* Cs2LiAgTiTe4 (space group P2): vdW-DF-C09 (remark: doubtful: it includes the strain energy of another functional's geometry) energy of mixing from Cs2Li2TiTe4 and Cs2Ag2TiTe4 in the C222 structure 2.181 meV/atom
* Cs₄LiAg₃Ti₂Te₈ (space group C2): vdW-DF-C09 (remark: doubtful: it includes the strain energy of another functional's geometry) energy of mixing from Cs2Li2TiTe4 and Cs2Ag2TiTe4 in the C222 structure 0.637 meV/atom